Relaxed structures from a DFT study of the reaction AlMe2(OiPr) → AlMe(OiPr)* + Me* (dissociative adsorption) on bare monoclinic HfO2(-111)

They can include metastable forms, forms that only their symmetry keeps from distorting, and reference structures, such as a clean host or a free molecule. Many lattices were held, and may come from another functional. Learned potentials proposed many of the starting structures, and made any amorphous part.

A slab (1 Al, 5 C, 13 H, 36 Hf and 73 O atoms), relaxed in r2SCAN+rVV10 with the first 36 atoms held:
128
Lattice="11.8704 0 0 -4.9449 11.0328 0 0 0 27.5" pbc="T T F"
O 7.924 3.174 6
O 2.319 6.852 6
O -3.286 10.529 6
O 10.59 0.416 6.448
O 4.985 4.093 6.448
O -0.62 7.771 6.448
O 4.385 0.5 6.553
O -1.22 4.177 6.553
O 5.045 7.855 6.553
O 8.164 0.628 6.949
Hf 9.442 2.306 6.904
O 2.559 4.306 6.949
Hf 3.837 5.984 6.904
O -3.046 7.983 6.949
Hf -1.768 9.662 6.904
O 1.771 1.988 7.136
O 8.036 5.665 7.136
O 2.431 9.343 7.136
Hf 3.79 2.556 7.16
Hf -1.815 6.234 7.16
Hf 4.451 9.911 7.16
Hf 6.25 0.095 7.445
Hf 0.579 0.316 7.425
Hf 0.645 3.773 7.445
Hf 6.844 3.994 7.425
Hf 6.91 7.45 7.445
Hf 1.239 7.671 7.425
O 5.826 2.098 7.943
O 0.221 5.776 7.943
O 6.486 9.454 7.943
O -0.571 2.208 8.154
O 5.695 5.886 8.154
O 0.09 9.564 8.154
O 8.513 3.06 8.492
O 2.908 6.738 8.492
O -2.697 10.416 8.492
O 3.745 2.904 9.129
O -1.871 6.584 9.135
O 4.398 10.245 9.131
O 6.638 0.179 9.497
O 1.027 3.862 9.498
O 7.303 7.536 9.503
O 0.224 0.26 9.731
O 6.497 3.946 9.735
O 0.892 7.626 9.73
Hf 5.488 2.026 10.029
Hf 6.154 9.372 10.029
Hf -0.14 5.719 10.058
O 4.21 0.436 10.173
O -1.397 4.105 10.183
O 4.874 7.786 10.186
Hf -0.284 2.25 10.262
Hf 5.99 5.931 10.275
Hf 0.365 9.603 10.269
Hf 8.538 3.54 10.501
Hf 2.938 7.2 10.484
Hf -2.678 10.9 10.485
O 9.64 1.673 10.573
O 4.047 5.351 10.582
O -1.564 9.044 10.593
Hf 8.379 0.089 10.731
Hf 2.765 3.757 10.733
Hf -2.803 7.421 10.788
O 1.755 1.85 11.019
O 2.42 9.188 11.046
O 8.022 5.522 11.063
O 7.217 1.916 11.274
O 1.631 5.596 11.262
O -3.983 9.272 11.28
O 4.511 2.869 11.648
O 5.168 10.233 11.639
O -1.105 6.549 11.66
O -0.262 2.73 12.267
O 6.014 6.434 12.283
O 0.43 10.146 12.273
O 8.819 3.56 12.61
O 3.233 7.267 12.614
O -2.388 10.976 12.59
O 8.023 0.001 12.824
O 2.423 3.685 12.82
O -3.157 7.372 12.899
Hf 2.118 9.095 13.229
Hf 1.398 1.808 13.32
Hf 7.6 2.002 13.326
Hf 7.681 5.462 13.329
Hf 1.989 5.687 13.312
Hf -3.624 9.389 13.322
O 0.872 7.482 13.457
O 0.204 0.134 13.587
Hf 4.464 3.235 13.613
O 6.474 3.789 13.6
Hf 5.116 10.593 13.607
O 0.096 5.146 13.814
Hf -1.142 6.909 13.784
Hf -0.602 10.865 13.812
O 5.712 1.453 13.908
Hf -1.195 3.484 13.859
Hf 5.084 7.154 13.886
O 6.348 8.85 13.885
O 9.465 1.599 14.216
O 3.879 5.272 14.187
O -1.775 9.107 14.198
O 3.266 1.689 14.298
O -2.356 5.309 14.316
O 3.908 9.054 14.29
O 0.324 2.602 14.761
O 6.597 6.266 14.774
O 0.897 9.782 14.785
O -0.567 7.283 15.809
H 2.528 7.019 16.082
Al 0.554 8.73 16.223
H -1.416 4.64 16.455
H 8.751 6.532 16.472
H 0.299 4.988 16.784
C 2.223 7.821 16.778
H 3.078 8.5 16.855
C -1.037 6.679 17.05
H -1.332 10.345 16.977
C -0.726 5.196 17.096
H -2.666 8.075 17.236
C -2.506 6.994 17.251
C -0.412 9.949 17.435
H 0.213 10.82 17.668
H 2.119 7.323 17.751
H -0.463 7.16 17.855
H -0.859 4.824 18.116
H -2.844 6.612 18.219
H -0.722 9.527 18.397

A slab (1 Al, 5 C, 13 H, 36 Hf and 73 O atoms), relaxed in r2SCAN+rVV10 with the first 36 atoms held:
128
Lattice="11.8704 0 0 -4.9449 11.0328 0 0 0 27.5" pbc="T T F"
O 7.924 3.174 6
O 2.319 6.852 6
O -3.286 10.529 6
O 10.59 0.416 6.448
O 4.985 4.093 6.448
O -0.62 7.771 6.448
O 4.385 0.5 6.553
O -1.22 4.177 6.553
O 5.045 7.855 6.553
O 8.164 0.628 6.949
Hf 9.442 2.306 6.904
O 2.559 4.306 6.949
Hf 3.837 5.984 6.904
O -3.046 7.983 6.949
Hf -1.768 9.662 6.904
O 1.771 1.988 7.136
O 8.036 5.665 7.136
O 2.431 9.343 7.136
Hf 3.79 2.556 7.16
Hf -1.815 6.234 7.16
Hf 4.451 9.911 7.16
Hf 6.25 0.095 7.445
Hf 0.579 0.316 7.425
Hf 0.645 3.773 7.445
Hf 6.844 3.994 7.425
Hf 6.91 7.45 7.445
Hf 1.239 7.671 7.425
O 5.826 2.098 7.943
O 0.221 5.776 7.943
O 6.486 9.454 7.943
O -0.571 2.208 8.154
O 5.695 5.886 8.154
O 0.09 9.564 8.154
O 8.513 3.06 8.492
O 2.908 6.738 8.492
O -2.697 10.416 8.492
O 3.733 2.873 9.13
O -1.88 6.558 9.142
O 4.407 10.243 9.129
O 6.631 0.181 9.501
O 1.022 3.86 9.499
O 7.301 7.534 9.505
O 0.228 0.254 9.735
O 6.491 3.936 9.727
O 0.891 7.622 9.736
Hf 5.487 2.021 10.029
Hf 6.156 9.372 10.029
Hf -0.138 5.718 10.056
O -1.391 4.107 10.229
O 4.881 7.782 10.211
O 4.224 0.425 10.252
Hf -0.281 2.239 10.264
Hf 5.983 5.918 10.266
Hf 0.361 9.597 10.316
O 9.637 1.672 10.549
Hf 8.535 3.529 10.498
Hf 2.933 7.198 10.47
O -1.59 9.034 10.547
Hf -2.67 10.886 10.504
O 4.029 5.348 10.551
Hf 8.382 0.087 10.718
Hf 2.76 3.753 10.729
Hf -2.812 7.416 10.782
O 1.758 1.84 11.03
O 2.464 9.194 11.004
O 8.009 5.504 11.052
O 7.216 1.906 11.276
O 1.616 5.602 11.268
O -3.982 9.265 11.289
O 4.521 2.905 11.63
O 5.185 10.252 11.639
O -1.069 6.609 11.673
O -0.294 2.642 12.28
O 5.955 6.339 12.288
O 0.398 9.894 12.333
O 8.789 3.543 12.612
O 3.139 7.262 12.603
O -2.413 10.967 12.652
O 2.404 3.677 12.802
O 3.076 11.007 12.817
O -3.235 7.292 12.869
Hf 2.135 9.121 13.194
Hf 1.388 1.777 13.33
Hf 7.581 1.974 13.332
Hf 7.633 5.416 13.327
Hf 1.984 5.648 13.323
Hf -3.612 9.351 13.318
Hf 4.452 3.22 13.597
Hf 5.133 10.564 13.612
O 0.212 0.091 13.683
O 6.468 3.743 13.677
O 0.042 5.128 13.702
O 5.682 1.407 13.841
Hf -1.249 6.843 13.764
O 6.343 8.799 13.818
Hf -1.215 3.444 13.855
Hf 5.064 7.134 13.876
O 1.023 7.428 14.017
O -1.729 8.917 14.013
Hf -0.656 10.87 14.023
O 9.449 1.573 14.216
O 3.846 5.268 14.195
O 3.241 1.756 14.279
O 9.46 5.272 14.347
O 3.929 9.024 14.298
O 0.311 2.616 14.769
O 6.559 6.253 14.777
O 1.033 9.793 14.828
Al 0.768 8.245 15.664
O -0.727 7.255 15.839
H 8.446 6.871 16.242
C -1.241 10.779 16.206
H -2.307 10.997 16.378
H -2.925 8.538 16.647
H 4.257 0.554 16.709
H -1.819 4.952 16.784
H -1.021 9.858 16.764
H 2.984 8.264 16.916
C -2.875 7.491 16.958
C -1.432 7.046 17.088
C 1.973 7.915 17.153
H 2.038 6.859 17.439
H -0.242 5.298 17.535
C -1.293 5.593 17.497
H -0.927 7.674 17.835
H 8.491 7.404 17.924
H 1.667 8.465 18.052
H -1.733 5.435 18.486

A slab (1 Al, 5 C, 13 H, 36 Hf and 73 O atoms), relaxed in r2SCAN+rVV10 with the first 36 atoms held:
128
Lattice="11.8704 0 0 -4.9449 11.0328 0 0 0 27.5" pbc="T T F"
O 7.925 3.174 6
O 2.319 6.852 6
O -3.286 10.529 6
O 10.59 0.415 6.448
O 4.985 4.093 6.448
O -0.62 7.771 6.448
O 4.385 0.5 6.553
O -1.22 4.177 6.553
O 5.045 7.855 6.553
O 8.164 0.628 6.949
Hf 9.442 2.306 6.904
O 2.559 4.306 6.949
Hf 3.837 5.984 6.904
O -3.046 7.983 6.949
Hf -1.768 9.662 6.904
O 1.771 1.988 7.136
O 8.036 5.665 7.136
O 2.431 9.343 7.136
Hf 3.791 2.556 7.16
Hf -1.815 6.234 7.16
Hf 4.451 9.911 7.16
Hf 6.25 0.095 7.445
Hf 0.579 0.316 7.425
Hf 0.645 3.773 7.445
Hf 6.844 3.994 7.425
Hf 6.91 7.45 7.445
Hf 1.239 7.671 7.425
O 5.826 2.099 7.943
O 0.221 5.776 7.943
O 6.486 9.454 7.943
O -0.571 2.208 8.154
O 5.695 5.886 8.154
O 0.089 9.564 8.154
O 8.513 3.061 8.492
O 2.908 6.738 8.492
O -2.697 10.416 8.492
O 3.737 2.886 9.129
O -1.868 6.574 9.13
O 4.402 10.252 9.128
O 6.632 0.184 9.502
O 1.03 3.86 9.495
O 7.298 7.539 9.499
O 0.228 0.262 9.731
O 6.492 3.94 9.726
O 0.887 7.625 9.737
Hf 5.489 2.026 10.029
Hf -0.122 5.709 10.032
Hf 6.148 9.38 10.029
O 4.215 0.431 10.215
O -1.392 4.109 10.182
O 4.878 7.783 10.184
Hf -0.285 2.246 10.267
Hf 5.983 5.921 10.271
Hf 0.367 9.61 10.311
Hf 8.539 3.541 10.499
Hf 2.935 7.209 10.482
Hf -2.671 10.888 10.501
O 9.648 1.674 10.58
O 4.038 5.352 10.567
O -1.575 9.031 10.58
Hf 8.376 0.088 10.731
Hf 2.767 3.761 10.731
Hf -2.836 7.429 10.747
O 1.759 1.838 11.038
O 8.023 5.512 11.036
O 2.433 9.194 11.029
O 7.223 1.923 11.272
O 1.62 5.602 11.263
O -3.983 9.281 11.278
O 4.52 2.898 11.631
O -1.097 6.557 11.644
O 5.162 10.223 11.633
O -0.256 2.757 12.267
O 6.004 6.4 12.278
O 0.408 10.048 12.326
O 8.821 3.568 12.618
O 3.223 7.26 12.601
O -2.37 10.947 12.654
O 8.034 0.001 12.817
O 2.426 3.696 12.807
O -3.205 7.342 12.823
Hf 2.108 9.097 13.241
Hf 1.396 1.8 13.306
Hf 7.603 1.999 13.325
Hf 7.681 5.46 13.34
Hf 1.998 5.684 13.317
Hf -3.6 9.353 13.324
O 0.197 0.125 13.526
Hf 4.465 3.246 13.596
O 6.483 3.785 13.627
Hf -1.138 6.905 13.626
O 0.889 7.466 13.588
Hf 5.12 10.584 13.601
O 5.689 1.463 13.841
O 0.103 5.146 13.846
Hf -1.193 3.482 13.868
Hf 5.085 7.156 13.871
O 6.366 8.843 13.869
Hf -0.605 10.891 13.956
O -1.712 8.907 14.118
O 9.471 1.597 14.211
O 3.869 5.29 14.208
O 3.25 1.742 14.284
O -2.337 5.351 14.318
O 3.931 9.027 14.298
O 0.317 2.58 14.763
O 6.595 6.276 14.772
O 1.095 9.898 14.79
H -3.536 10.705 15.658
O -0.815 10.773 16.09
H -0.99 7.577 16.252
H 0.692 7.034 16.447
Al 0.594 9.635 16.488
H 2.905 1.256 16.709
H -2.985 9.382 16.739
C -3.153 10.46 16.659
C -0.043 7.778 16.783
C 3.069 0.199 16.947
H -3.944 10.752 17.355
H 6.979 0.424 17.621
H 2.881 9.915 17.59
H -0.251 7.532 17.832
C 1.897 10.375 17.751
C 3.486 0.061 18.398
H 4.415 0.601 18.592
H -1.311 10.041 18.665
H 1.646 10.208 18.805
H 2.708 0.466 19.05

A slab (1 Al, 5 C, 13 H, 36 Hf and 73 O atoms), relaxed in r2SCAN+rVV10 with the first 36 atoms held:
128
Lattice="11.8704 0 0 -4.9449 11.0328 0 0 0 27.5" pbc="T T F"
O 7.925 3.174 6
O 2.319 6.852 6
O -3.286 10.529 6
O 10.59 0.415 6.448
O 4.985 4.093 6.448
O -0.62 7.771 6.448
O 4.385 0.5 6.553
O -1.22 4.177 6.553
O 5.045 7.855 6.553
O 8.164 0.628 6.949
Hf 9.442 2.306 6.904
O 2.559 4.306 6.949
Hf 3.837 5.984 6.904
O -3.046 7.983 6.949
Hf -1.768 9.662 6.904
O 1.771 1.988 7.136
O 8.036 5.665 7.136
O 2.431 9.343 7.136
Hf 3.791 2.556 7.16
Hf -1.815 6.234 7.16
Hf 4.451 9.911 7.16
Hf 6.25 0.095 7.445
Hf 0.579 0.316 7.425
Hf 0.645 3.773 7.445
Hf 6.844 3.994 7.425
Hf 6.91 7.45 7.445
Hf 1.239 7.671 7.425
O 5.826 2.099 7.943
O 0.221 5.776 7.943
O 6.486 9.454 7.943
O -0.571 2.208 8.154
O 5.695 5.886 8.154
O 0.089 9.564 8.154
O 8.513 3.061 8.492
O 2.908 6.738 8.492
O -2.697 10.416 8.492
O 3.737 2.886 9.129
O -1.868 6.575 9.131
O 4.401 10.251 9.128
O 6.632 0.185 9.502
O 1.03 3.86 9.495
O 7.299 7.539 9.5
O 0.229 0.262 9.73
O 6.492 3.94 9.726
O 0.886 7.626 9.737
Hf 5.49 2.026 10.028
Hf -0.123 5.709 10.032
Hf 6.149 9.379 10.028
O 4.215 0.431 10.213
O -1.393 4.109 10.181
O 4.878 7.783 10.183
Hf -0.285 2.247 10.266
Hf 5.983 5.921 10.271
Hf 0.365 9.611 10.313
Hf 8.539 3.54 10.499
Hf 2.935 7.209 10.481
Hf -2.671 10.888 10.5
O 9.648 1.674 10.579
O 4.038 5.352 10.565
O -1.575 9.031 10.58
Hf 8.377 0.089 10.73
Hf 2.767 3.761 10.73
Hf -2.836 7.428 10.748
O 1.759 1.838 11.036
O 8.023 5.512 11.037
O 2.431 9.195 11.028
O 7.223 1.922 11.274
O 1.621 5.603 11.262
O -3.983 9.281 11.278
O 4.52 2.898 11.631
O -1.098 6.555 11.645
O 5.162 10.222 11.633
O -0.257 2.759 12.265
O 6.004 6.399 12.279
O 0.406 10.054 12.329
O 8.822 3.566 12.619
O 3.227 7.26 12.599
O -2.369 10.947 12.653
O 8.036 0.001 12.815
O 2.427 3.697 12.806
O -3.206 7.341 12.824
Hf 2.111 9.098 13.234
Hf 1.397 1.8 13.299
Hf 7.602 1.998 13.327
Hf 7.682 5.459 13.339
Hf 1.999 5.685 13.315
Hf -3.601 9.354 13.321
O 0.197 0.126 13.523
Hf 4.467 3.245 13.596
O 6.484 3.784 13.626
Hf -1.136 6.904 13.627
O 0.89 7.468 13.575
Hf 5.121 10.584 13.601
O 0.106 5.146 13.845
O 5.689 1.462 13.851
Hf -1.192 3.482 13.869
Hf 5.086 7.154 13.871
O 6.367 8.843 13.869
Hf -0.608 10.888 13.966
O -1.71 8.907 14.106
O 9.469 1.595 14.215
O 3.869 5.291 14.208
O 3.25 1.74 14.274
O -2.335 5.348 14.316
O 3.932 9.025 14.296
O 0.321 2.579 14.759
O 6.598 6.276 14.772
O 1.11 9.903 14.789
H 1.398 0.082 15.786
O -0.832 10.71 16.097
H -1.037 7.572 16.225
H 0.64 6.984 16.331
H -3.169 9.426 16.306
Al 0.591 9.592 16.469
C -3.202 10.478 16.611
H 2.776 1.998 16.712
C -0.064 7.732 16.721
C -1.84 10.937 17.1
H -3.947 10.574 17.405
C 3.109 1.357 17.531
H 7.027 0.342 17.576
H 4.114 1.656 17.838
H -0.234 7.453 17.767
C 1.775 10.354 17.83
H 2.695 9.766 17.943
H -1.562 10.311 17.964
H 2.433 1.5 18.379
H 1.315 10.397 18.825

A slab (1 Al, 5 C, 13 H, 36 Hf and 73 O atoms), relaxed in r2SCAN+rVV10 with the first 36 atoms held:
128
Lattice="11.8704 0 0 -4.9449 11.0328 0 0 0 27.5" pbc="T T F"
O 7.925 3.174 6
O 2.319 6.852 6
O -3.286 10.529 6
O 10.59 0.415 6.448
O 4.985 4.093 6.448
O -0.62 7.771 6.448
O 4.385 0.5 6.553
O -1.22 4.177 6.553
O 5.045 7.855 6.553
O 8.164 0.628 6.949
Hf 9.442 2.306 6.904
O 2.559 4.306 6.949
Hf 3.837 5.984 6.904
O -3.046 7.983 6.949
Hf -1.768 9.662 6.904
O 1.771 1.988 7.136
O 8.036 5.665 7.136
O 2.431 9.343 7.136
Hf 3.791 2.556 7.16
Hf -1.815 6.234 7.16
Hf 4.451 9.911 7.16
Hf 6.25 0.095 7.445
Hf 0.579 0.316 7.425
Hf 0.645 3.773 7.445
Hf 6.844 3.994 7.425
Hf 6.91 7.45 7.445
Hf 1.239 7.671 7.425
O 5.826 2.099 7.943
O 0.221 5.776 7.943
O 6.486 9.454 7.943
O -0.571 2.208 8.154
O 5.695 5.886 8.154
O 0.089 9.564 8.154
O 8.513 3.061 8.492
O 2.908 6.738 8.492
O -2.697 10.416 8.492
O 3.731 2.88 9.124
O -1.871 6.557 9.134
O 4.392 10.254 9.133
O 6.633 0.165 9.5
O 1.022 3.862 9.493
O 7.297 7.529 9.501
O 0.229 0.263 9.727
O 6.497 3.943 9.726
O 0.895 7.622 9.726
Hf 5.504 2.023 10.041
Hf -0.126 5.696 10.031
Hf 6.139 9.386 10.028
O 4.228 0.425 10.246
O -1.395 4.107 10.227
O 4.88 7.785 10.199
Hf -0.28 2.245 10.269
Hf 5.982 5.915 10.27
Hf 0.366 9.592 10.277
Hf 8.524 3.505 10.524
Hf 2.937 7.207 10.478
O -1.585 9.022 10.535
Hf -2.675 10.887 10.49
O 9.657 1.672 10.573
O 4.03 5.365 10.551
Hf 2.765 3.762 10.725
Hf -2.839 7.429 10.741
Hf 8.366 0.112 10.758
O 1.766 1.834 11.039
O 8.032 5.497 11.062
O 2.429 9.197 11.057
O 7.229 1.915 11.27
O 1.617 5.604 11.272
O -3.989 9.275 11.277
O 4.511 2.953 11.589
O -1.068 6.593 11.639
O 5.171 10.245 11.634
O -0.235 2.744 12.269
O 6.003 6.371 12.284
O 0.349 9.904 12.317
O 3.212 7.255 12.601
O -2.359 10.906 12.611
O 8.783 3.532 12.683
O 2.435 3.685 12.819
O -3.171 7.35 12.827
O 3.074 11.026 12.847
Hf 2.136 9.082 13.243
Hf 1.4 1.792 13.333
Hf 7.679 5.427 13.321
Hf 2.006 5.684 13.329
Hf -3.597 9.34 13.33
O 5.58 1.403 13.499
Hf 7.595 1.963 13.509
O 0.248 0.098 13.602
Hf 4.457 3.199 13.562
Hf -1.124 6.904 13.611
Hf 5.147 10.572 13.601
O 6.456 3.76 13.657
O 0.912 7.479 13.726
O 0.095 5.156 13.811
Hf -0.594 10.837 13.823
Hf -1.189 3.462 13.856
Hf 5.089 7.127 13.881
O 6.377 8.813 13.852
O 9.629 1.54 14.104
O 3.866 5.298 14.214
O -1.726 8.953 14.241
O 3.251 1.68 14.303
O -2.324 5.373 14.295
O 3.937 9.012 14.299
O 0.344 2.614 14.769
O 6.61 6.254 14.772
O 1.128 10.073 14.759
O 7.228 1.561 15.611
H 8.857 3.829 15.936
H 6.391 4.203 16.131
Al 1.541 10.986 16.235
H 3.919 0.804 16.403
H 9.613 2.327 16.587
C 8.821 3.066 16.727
C 7.453 2.414 16.77
H 5.359 2.934 16.857
C 6.333 3.432 16.904
C 4.685 0.288 17.002
H 3.92 10.4 17.082
H 2.84 9.029 17.27
H -0.691 10.355 17.3
C 2.896 10.121 17.361
H 7.434 1.748 17.647
H 9.004 3.603 17.662
H 4.743 0.882 17.923
H 6.399 3.933 17.874
H 2.787 10.351 18.427

A slab (1 Al, 5 C, 13 H, 36 Hf and 73 O atoms), relaxed in r2SCAN+rVV10 with the first 36 atoms held:
128
Lattice="11.8704 0 0 -4.9449 11.0328 0 0 0 27.5" pbc="T T F"
O 7.924 3.174 6
O 2.319 6.852 6
O -3.286 10.529 6
O 10.59 0.416 6.448
O 4.985 4.093 6.448
O -0.62 7.771 6.448
O 4.385 0.5 6.553
O -1.22 4.177 6.553
O 5.045 7.855 6.553
O 8.164 0.628 6.949
Hf 9.442 2.306 6.904
O 2.559 4.306 6.949
Hf 3.837 5.984 6.904
O -3.046 7.983 6.949
Hf -1.768 9.662 6.904
O 1.771 1.988 7.136
O 8.036 5.665 7.136
O 2.431 9.343 7.136
Hf 3.79 2.556 7.16
Hf -1.815 6.234 7.16
Hf 4.451 9.911 7.16
Hf 6.25 0.095 7.445
Hf 0.579 0.316 7.425
Hf 0.645 3.773 7.445
Hf 6.844 3.994 7.425
Hf 6.91 7.45 7.445
Hf 1.239 7.671 7.425
O 5.826 2.098 7.943
O 0.221 5.776 7.943
O 6.486 9.454 7.943
O -0.571 2.208 8.154
O 5.695 5.886 8.154
O 0.09 9.564 8.154
O 8.513 3.06 8.492
O 2.908 6.738 8.492
O -2.697 10.416 8.492
O 3.737 2.886 9.129
O -1.868 6.575 9.131
O 4.402 10.252 9.128
O 6.633 0.184 9.502
O 1.03 3.86 9.495
O 7.299 7.539 9.5
O 0.228 0.262 9.731
O 6.492 3.94 9.726
O 0.887 7.625 9.737
Hf 5.489 2.026 10.029
Hf -0.123 5.708 10.033
Hf 6.148 9.379 10.029
O 4.215 0.431 10.213
O -1.393 4.109 10.182
O 4.878 7.783 10.184
Hf -0.285 2.246 10.267
Hf 5.983 5.921 10.271
Hf 0.367 9.61 10.311
Hf 8.539 3.54 10.499
Hf 2.935 7.209 10.482
Hf -2.671 10.889 10.501
O 9.648 1.673 10.58
O 4.038 5.351 10.567
O -1.575 9.032 10.58
Hf 8.376 0.088 10.731
Hf 2.767 3.76 10.731
Hf -2.836 7.429 10.748
O 1.759 1.838 11.037
O 8.023 5.512 11.037
O 2.434 9.194 11.029
O 7.223 1.923 11.273
O 1.62 5.602 11.263
O -3.983 9.281 11.278
O 4.52 2.897 11.632
O -1.099 6.556 11.645
O 5.162 10.222 11.633
O -0.255 2.759 12.266
O 6.004 6.399 12.278
O 0.41 10.052 12.325
O 8.821 3.568 12.619
O 3.225 7.26 12.601
O -2.37 10.949 12.653
O 8.035 0.001 12.817
O 2.427 3.696 12.807
O -3.206 7.342 12.824
Hf 2.109 9.097 13.238
Hf 1.396 1.8 13.307
Hf 7.603 1.999 13.326
Hf 7.682 5.459 13.339
Hf 1.998 5.684 13.316
Hf -3.6 9.353 13.322
O 0.197 0.126 13.526
Hf 4.466 3.246 13.597
O 6.483 3.785 13.628
Hf -1.137 6.905 13.628
O 0.889 7.466 13.579
Hf 5.12 10.584 13.602
O 5.69 1.463 13.843
O 0.105 5.146 13.846
Hf -1.193 3.483 13.868
Hf 5.086 7.155 13.872
O 6.366 8.843 13.869
Hf -0.605 10.891 13.955
O -1.711 8.909 14.111
O 9.471 1.597 14.211
O 3.87 5.29 14.207
O 3.25 1.741 14.285
O -2.336 5.35 14.316
O 3.931 9.028 14.298
O 0.317 2.58 14.763
O 6.596 6.275 14.772
O 1.09 9.893 14.789
H -3.548 10.663 15.666
O -0.823 10.759 16.09
H -1.041 7.56 16.209
H 0.641 6.997 16.377
Al 0.574 9.6 16.477
H 2.881 1.231 16.706
C -0.085 7.742 16.731
H -2.977 9.346 16.745
C -3.157 10.422 16.666
C 3.058 0.176 16.947
H -3.949 10.705 17.365
H 6.985 0.341 17.643
H 2.854 9.816 17.605
H -0.286 7.478 17.777
C 1.878 10.295 17.763
C 3.482 0.049 18.398
H 4.405 0.601 18.584
H -1.301 10.032 18.667
H 1.615 10.124 18.812
H 2.702 0.447 19.052

A slab (1 Al, 5 C, 13 H, 36 Hf and 73 O atoms), relaxed in r2SCAN+rVV10 with the first 36 atoms held:
128
Lattice="11.8704 0 0 -4.9449 11.0328 0 0 0 27.5" pbc="T T F"
O 7.925 3.174 6
O 2.319 6.852 6
O -3.286 10.529 6
O 10.59 0.415 6.448
O 4.985 4.093 6.448
O -0.62 7.771 6.448
O 4.385 0.5 6.553
O -1.22 4.177 6.553
O 5.045 7.855 6.553
O 8.164 0.628 6.949
Hf 9.442 2.306 6.904
O 2.559 4.306 6.949
Hf 3.837 5.984 6.904
O -3.046 7.983 6.949
Hf -1.768 9.662 6.904
O 1.771 1.988 7.136
O 8.036 5.665 7.136
O 2.431 9.343 7.136
Hf 3.791 2.556 7.16
Hf -1.815 6.234 7.16
Hf 4.451 9.911 7.16
Hf 6.25 0.095 7.445
Hf 0.579 0.316 7.425
Hf 0.645 3.773 7.445
Hf 6.844 3.994 7.425
Hf 6.91 7.45 7.445
Hf 1.239 7.671 7.425
O 5.826 2.099 7.943
O 0.221 5.776 7.943
O 6.486 9.454 7.943
O -0.571 2.208 8.154
O 5.695 5.886 8.154
O 0.089 9.564 8.154
O 8.513 3.061 8.492
O 2.908 6.738 8.492
O -2.697 10.416 8.492
O 3.726 2.881 9.141
O -1.859 6.565 9.128
O 4.393 10.228 9.129
O 6.627 0.183 9.498
O 1.036 3.855 9.505
O 7.291 7.536 9.501
O 0.226 0.259 9.725
O 6.496 3.946 9.735
O 0.889 7.609 9.734
Hf -0.11 5.694 10.029
Hf 6.148 9.376 10.029
Hf 5.467 2.042 10.056
O 4.215 0.43 10.226
O -1.384 4.105 10.21
Hf -0.282 2.241 10.265
Hf 5.966 5.92 10.317
O 4.885 7.78 10.252
Hf 0.379 9.595 10.264
O 9.634 1.672 10.55
Hf 8.537 3.521 10.469
O 4.015 5.357 10.546
Hf 2.935 7.208 10.504
O -1.572 9.026 10.548
Hf -2.675 10.885 10.498
Hf 8.365 0.076 10.727
Hf -2.828 7.441 10.718
Hf 2.794 3.739 10.781
O 8.068 5.517 11.007
O 2.418 9.196 11.028
O 1.744 1.827 11.052
O 7.221 1.926 11.269
O 1.624 5.587 11.289
O -3.993 9.261 11.276
O -1.083 6.572 11.638
O 5.181 10.26 11.629
O 4.536 2.933 11.674
O -0.31 2.665 12.286
O 6.002 6.215 12.336
O 0.368 10.001 12.278
O 8.743 3.584 12.603
O -2.419 10.898 12.61
O 3.193 7.288 12.651
O 8.01 0 12.801
O -3.189 7.328 12.819
O 2.372 3.616 12.869
Hf 7.738 5.442 13.199
Hf 1.368 1.739 13.325
Hf 7.59 1.971 13.323
Hf 1.993 5.674 13.318
Hf 2.048 9.133 13.328
Hf -3.628 9.328 13.331
Hf -1.133 6.886 13.612
Hf 5.113 10.577 13.595
O 0.204 0.066 13.672
O 5.647 1.451 13.701
O 0.87 7.448 13.675
Hf 4.356 3.165 13.766
O 0.077 5.122 13.817
O 6.343 8.762 13.841
Hf -1.201 3.457 13.875
Hf -0.554 10.8 13.854
O 6.632 3.747 14.028
O 3.877 5.239 14.015
Hf 4.948 7.193 14.026
O 9.453 1.59 14.195
O -1.759 8.927 14.213
O 3.195 1.594 14.345
O -2.336 5.345 14.3
O 3.902 9.112 14.274
O 0.295 2.575 14.775
O 6.633 6.114 14.833
O 0.975 9.975 14.766
Al 6.37 4.565 15.672
O 4.875 3.573 15.845
H 2.17 3.232 16.215
C 4.342 7.114 16.204
H 3.266 7.299 16.356
H 2.683 4.893 16.635
H 4.855 7.948 16.705
H 3.725 1.292 16.796
H 4.583 6.208 16.779
C 2.716 3.844 16.94
H 8.598 4.515 16.913
C 4.152 3.38 17.087
C 7.566 4.253 17.172
C 4.261 1.927 17.506
H 7.561 3.219 17.535
H 5.305 1.61 17.55
H 4.657 4.004 17.838
H 2.196 3.755 17.898
H 7.302 4.889 18.025
H 3.813 1.786 18.494
